TlRb7Ge7SiTe12 [P1] by r2SCAN+rVV10 => magnetic moment 0.00 μB/atom